We ran OFR2 on In2Pt18TiHf3 (space group No. 107) and found that its density of states within about 0.4 eV of the Fermi energy is 0.409 states/eV per atom.
When Sn4AgPd2 (space group No. 166) is calculated with MACE-MPA-0 (machine-learned potential), the volume is 23.0 A^3/atom.
When In5P3S3 (space group No. 25) is calculated with r²SCAN, the volume is 26.7 A^3/atom.
We ran r²SCAN on the V_Sb× defect (site 2 of 7) in Ga6InSb7 (space group No. 1) (28 atoms per supercell, pure elements as reference) and found that its formation energy is 2.60 eV.
We ran SCAN+rVV10 on DyNaSe2 (space group No. 166) and found that its net spin moment is 1.24 Bohr magnetons per atom.
When a (100) slab of RuCeSi3 (space group No. 107) (film thickness 8.3 Å) is calculated with r²SCAN, the density of states within about 0.2 eV of the Fermi energy is 1.026 states/eV per atom.
When the V_Cd× defect in Sn2CdPbTe4 (space group No. 10) (cell size N_atoms = 32) is calculated with HSE06, the computed energy separation between the highest filled and lowest empty states is 0.000 eV.
We ran HSE06 on a neutral Ga-on-Ti antisite in Ti2ZnGa (space group P4/mmm) (32-atom cell) and found that its density of states within about 0.4 eV of the Fermi energy is 0.551 states/eV per atom.
When a (11-20) slab of AuBa2P (space group No. 160) (film thickness 9.1 Å) is calculated with r²SCAN, the surface energy is 0.43 J/m2.
We ran PBEsol on a (0001) slab of PdRh (space group No. 164) (film thickness 8.9 Å) and found that its density of states within about 0.2 eV of the Fermi energy is 1.665 states/eV per atom.
We ran r2SCAN+SOC on the Br_S defect (next to 1 Ge) in Ag2GeS3 (space group No. 36) (1 in every 24 substituted) (remark: doubtful: it includes the strain energy of another functional's geometry) and found that its ΔE_sub is 0.47 eV.
We ran r²SCAN on PtNi5W2 (space group No. 5) (middle pair) and found that its density of states within about 0.4 eV of the Fermi energy is 0.507 states/eV per atom and its defect–defect interaction energy (negative if attractive) is -0.310 eV.
When a neutral As-on-Ga antisite (site 1 of 4) in Ga2AlN2As (space group Pm) (24-atom cell) is calculated with r²SCAN, the average outward breathing displacement of the defect's nearest neighbours is 0.133 angstrom and the maximum host-atom displacement is 0.631 angstrom.
When the Al_Sn defect in SnPb3Zr5 (space group No. 193) (1 in every 4 substituted) is calculated with PET-OMat-S (machine-learned potential), the ΔE_sub is -0.02 eV.
When a (10-10) slab of Sc2SbSe (space group No. 166) (film thickness 10.2 Å) is calculated with PBEsol, the surface energy is 1.19 J/m2.
We ran PBEsol on a (101) slab of Co3ZrSc2 (space group No. 123) (film thickness 11.8 Å) and found that its surface energy is 2.23 J/m2.
We ran r²SCAN on Ta substituting for Te in a sheet of TeSe2 (1 in 16) (remark: doubtful) and found that its work function φ is 4.82 eV.
We ran r²SCAN on a sheet of CoTe (space group P4/nmm) (2 layers) and found that its work function φ is 4.20 eV.
We ran MACE-MPA-0 (machine-learned potential) on PtNiBa2Ge6 (space group No. 38) and found that its bulk modulus K is 69 GPa.
We ran optB88-vdW on Pt2AuAg8 (space group C2/m) (remark: doubtful: it includes the strain energy of another functional's geometry) and found that its enthalpy of formation is 0.00 eV/atom.
We ran BEEF-vdW on the As_Ge defect (3-fold site) in Co2La3Ge4 (space group No. 12) (1 in every 12 substituted) (remark: doubtful: it includes the strain energy of another functional's geometry) and found that its ΔE_sub is -0.66 eV.
When PtZr2Si2 (space group No. 12) is calculated with r²SCAN, the unit-cell edge length a is 6.593 angstrom, the unit-cell edge length b is 8.268 angstrom and the c lattice constant is 3.796 angstrom.
We ran HSE06+D3 on a nanosheet of PtSe2Br2 (space group No. 12) (3-layer slab) and found that its computed Eg is 1.29 eV.
When the (100) surface of Ca2CrN3 (space group P-1) (9.4 Å film) is calculated with PET-OMat-S (machine-learned potential), the surface energy is 0.94 J/m2.